Simulation summary

formula; symmetry; system; theory; remark; result
MoHCp2 adsorbed on Mo(110); -; -; rev-vdW-DF2; this method missed its lab check; energy of formation from Mo(s), CH4(g) and H2(g) 7.68 eV
amorphous Si3N4 with 4.3 NH2 and 4.3 NH per 100 Å² of surface; -; "(ethylcyclopentadienyl)(pyrrolyl)ruthenium adsorbed on a full inhibitor layer of acetic acid (bound by AcOH + NH2* → C2H3O2* + NH3; 4.3 per nm²), 1.16 nm² cell, gas at 10 Pa"; transition-state theory on ωB97M-V//r2SCAN+rVV10; "not checked against measurements; one patch of a glass that a learned potential made; the slab has a lower form; with estimated vibrations"; log10(equilibrium coverage) of the molecularly adsorbed species at 250 °C, as a fraction of sites and with reactions neglected -5.4
HfO2(-111) (monoclinic, chlorinated surface, 9.2 Cl/nm²); -; reaction Hf(C2H5)4* → Hf vacancy + Hf(C2H5)4(g) at a top Hf atom (originally bonded to 4 O and 3 Cl), 1.31 nm² cell; r2SCAN+rVV10; "not checked against measurements; includes the strain of a crowded layer; may include a rearrangement of the surface"; desorption energy of the volatile etch product 1.42 eV
dried amorphous SiO2, with strained, exposed Si and 1.4 free OH per nm²; -; "C atom (in C3H7Cl2Si; bonded to 2 H, C and Si) of reacted Si(nPr)Cl3 (split into C3H7Cl2Si (on O) and Cl (on Si)), coverage 0.69 per nm²"; r2SCAN ΔSCF on r2SCAN+rVV10 geometries; "not checked against measurements; one small patch, and a learned potential made the glass; the surface is metastable, as it has a lower form; other products may be lower"; "core-level C 1s binding-energy shift (relative to C bonded to 2 H, C and Si in gaseous Si(nPr)Cl3) -0.50 eV; initial-state part of the C 1s shift (relative to C bonded to 2 H, C and Si in gaseous Si(nPr)Cl3) 0.12 eV; final-state (screening) part of the C 1s shift (relative to C bonded to 2 H, C and Si in gaseous Si(nPr)Cl3) -0.62 eV"
a single Au adatom on bare cubic TaN(100), distorted; -; unreacted with the surface; r2SCAN+rVV10; "this method missed its lab check; the slab's magnetism may be an artefact; a soft, vacancy-free slab, unlike the real crystal"; E_bind vs. free atom (> 0 if bound) 3.27 eV
the gas-phase reaction SeH(SH) → SeH + SH; -; -; a collision-limit estimate on PBE0-D3(BJ); not checked against measurements; "log10 k∞ (s⁻¹), upper bound, 200 °C -10.0; log10 k∞ (s⁻¹), upper bound, 300 °C -5.4; log10 k∞ (s⁻¹), upper bound, 400 °C -2.2"
gas-phase reaction MoOF4 + SiH(OSiH3)3 → MoO(Si(OSiH3)3)F3 + HF; -; "second reactant: a molecular model of a hydride; surface modeled: silica"; r2SCAN-D4//ωB97X-D3(BJ); "not checked against measurements; another of the model's groups binds in the highest saddle, which may lie too low"; activation enthalpy ΔH‡ at 298 K for the singlet pathway from isolated reactants 145.3 kJ mol⁻¹
Hf adatom on HfSi2(021) (C49 structure, Si-terminated); -; top atoms shifted to the lowest form found in the cut's own cell; RPBE; "the same calculation in r2SCAN missed its lab check on pure metals' adatoms; a lower path may exist; uses lower magnetic states in which it wasn't relaxed"; "hopping barrier along [100] 0.62 eV; activation energy for diffusion along [100] (formation + migration), stoichiometric crystal at 300 °C 2.82 eV; migration energy Em for motion across [100] 1.14 eV; ΔEf + ΔEm for diffusive transport perpendicular to [100], stoichiometric crystal at 300 °C 3.35 eV"
a-Si2N2O (NH2: 1.7 nm⁻², OH: 3.4 nm⁻², NH: 3.4 nm⁻²); -; "MoO2Cl2 adsorbed on a full inhibitor layer of (dimethylamino)trimethylsilane (bound by SiMe3(NMe2) + H* → SiC3H9* + C2H7N; 2.5 per nm²), 1.18 nm² cell"; transition-state theory on optB88-vdW//r2SCAN+rVV10; "not checked against measurements; one patch of a glass that a learned potential made; the slab has a lower form; with estimated vibrations"; log10 of the molecular desorption rate constant in s⁻¹ at 250 °C 12.5
a-In–Ga–Zn–O with cation ratio In:Ga:Zn = 2:1:2; -; "O atom (bonded to 2 In and 1 Ga; 2.76 Å from the defect) at an O vacancy holding two H (charge 0; as two H on metals; the missing O was bonded to 3 In and 1 Ga; nearest metals Ga at 1.9 Å, In at 2.3 Å, In at 2.6 Å, In at 2.6 Å and Ga at 3.3 Å)"; DFT (r2SCAN); "such values missed their lab check; a learned potential made the glass"; "nuclear quadrupole coupling constant C_Q of ¹⁷O 5.64 MHz; electric field gradient asymmetry parameter 0.19"
isolated neutral Ga–Os diatomic system; -; lowest electronic state found, head-on collision, by centre-of-mass energy; scalar-relativistic MP2; "not checked against measurements; lacks spin-orbit coupling, which matters here; less sure, as one determinant describes the pair poorly"; "internuclear separation at closest approach for E = 1 eV 1.849 angstrom; internuclear separation at closest approach for E = 30 eV 1.380 angstrom"
H substituting for S in free-standing monolayer 1T-SnS2; -; -; hybrid DFT (HSE06); -; "thermodynamically stable charge state with the Fermi level at mid-gap 1 e; upper limit of the stable charge-state range 1 e; minimum stable charge state -1 e"
Ruddlesden-Popper phase Ca3Hf2O7; -; stress-free, space group Cmc21, the ideal Ruddlesden-Popper cell's axes a ≤ b; DFT-PBEsol; not checked against measurements; "average cation–anion–cation bond angle between linked octahedra 146.6 °; largest deviation of α, β or γ from 90° 1.6 °"
the reaction Al(iPr-amd)(CH3)* → Al(iPr-amd)* + CH3* on Al/Ni-terminated NiAl(110); -; iPr-amd: N,N'-diisopropylacetamidinate; optB88-vdW//rev-vdW-DF2; this method puts whole depositions too far uphill; reaction energy relative to isolated adsorbed species, without coadsorbate interactions 0.53 eV
the aqueous cleavage of the Si-Si bond of Si(SiH3)(OH)2-SiH3 (a cluster model of silicon) by two HF; -; 3 further explicit waters, etchant at 1 mol/L, its parts already together, associative path; ωB97M-V/SMD//B3LYP-D4; this method missed its lab check; "reactant-complex free energy at 25 °C, referenced to the free reactants 27.0 kJ mol⁻¹; ΔG(separated reactants → TS1) for Si-F formation with 3 H transfers at 25 °C 59.4 kJ mol⁻¹; G_rel of the intermediate (adduct, 25 °C, separated reactants as reference) 44.6 kJ mol⁻¹; second transition-state free energy at 25 °C for silicon–silicon bond cleavage with 3 hydrogen transfers, referenced to infinitely separated reactants 74.7 kJ mol⁻¹; product-complex free energy at 25 °C, referenced to the free reactants -111.8 kJ mol⁻¹"
the gas-phase dissociative electron attachment e⁻ + LaO → La + O⁻; -; -; r2SCAN-D4//ωB97X-D3(BJ); "not checked against measurements; includes a large, rough spin-orbit shift; an atom's spin-orbit lowering may be too small"; thermodynamic threshold (T = 0 K) 6.28 eV
alpha-aluminum trifluoride; -; copper-on-aluminum substitution (Cu(Al)); r2SCAN with HSE06 band edges; "a further charge may be stable; this method missed its lab check"; "max. stable charge state q 0.00 e; lowest thermodynamically stable charge state -2 e"
amorphous In-Ga-Zn oxide (In:Ga:Zn = 3:1:1); -; In atom (bonded to 6 O at 2.13 to 2.39 Å), defect-free, quenched sample 1; r2SCAN with semicore states; "such values missed their lab check, which had only other elements; a learned potential made the glass"; indium-115 quadrupolar coupling C_Q 165 MHz
otherwise clean pseudomorphic Si0.5Ge0.5(001)-2×1 on Si (−2.0% in-plane strain); -; "reaction CH2* → CH* + H* (decomposition of an adsorbed fragment; the group's H moves to a surface Si atom that is two bonds from its site) bridging the two atoms of one dimer (Si and Si), 2.36 nm² cell"; rev-vdW-DF2//r2SCAN+rVV10; "not checked against measurements; one random arrangement of the alloy"; "reaction energy 0.34 eV; energy of reaction to the product, lowest-energy site found 0.16 eV"
Al; Fm-3m; Li on Al's site at the intrinsic stacking fault on (111); PBEsol on rescaled r2SCAN geometries (VASP); not checked against measurements; E_seg at the site nearest the fault plane, negative for binding 0.001 eV
reactant adduct in the vapor-phase ligand-exchange step IrF6 + Zn(C2H5)2 → Ir(C2H5)F5 + Zn(C2H5)F; -; quartet; PW6B95-D3(BJ)//ωB97X-D3(BJ); "not checked against measurements; strong spin-orbit coupling is left out"; H(298 K) − ΣH(free reactants, 298 K) -229.9 kJ mol⁻¹
β-gallia; No. 12; tungsten-on-gallium substitution (W(Ga)), charge +2, spin 1/2, on the Ga site with 6 O at a mean 2.00 Å, about Cs symmetry, nucleus: Ga with 4 O at 1.81 to 1.93 Å, 3.4 Å from the atom with the most spin; hybrid DFT (HSE06); -; "⁶⁹Ga quadrupole coupling constant 33.2 MHz; asymmetry parameter η 0.08; local spin population from Voronoi analysis 0.000 electrons"
amorphous indium-zinc oxide (1:1 In:Zn); -; "Zn atom (bonded to 4 O; 3.11 Å from the defect) at interstitial H (charge -1; as H on metal; nearest metals Zn at 1.7 Å, Zn at 1.8 Å, In at 2.8 Å, Zn at 2.9 Å and Zn at 3.1 Å)"; DFT (r2SCAN); "not checked against measurements; a learned potential made the glass; usually not the lowest form at this charge; without the cell's charged background, about 0.2 eV higher per unit of positive charge; with the core hole its sign may differ"; "initial-state Zn 1s binding energy relative to the average for zinc in the defect-free film 0.14 eV; initial-state contribution to the Zn 1s binding energy shift, referenced to the same atom with no defect present -0.13 eV"
surface step CH3C(C)C(CH2)CH3* + O* → CH3C(C)C(CH)CH3* + OH* on the (0001) face of ruthenium; -; -; optB88-vdW//rev-vdW-DF2; not checked against measurements; reaction energy relative to isolated adsorbed species, without coadsorbate interactions 0.23 eV